Simulation summary

[DFT (r2SCAN)] V2Nb3Ta2C7 in R3m, -1% uniaxial strain along [0001]: lattice constant a = 3.126 Å, lattice constant c = 52.36 Å, density = 9.296 g/cm³, mean distance to the nearest neighbour = 2.176 Å, shortest distance from Nb to its first shell of neighbours = 2.200 Å, longest distance from Nb to its first shell of neighbours = 2.248 Å
[DFT (PBE)] Bi2PbHfO6 in R-3, No. 148, at p = 3 GPa: hole mass (harmonic mean over directions) = 1.401 m_e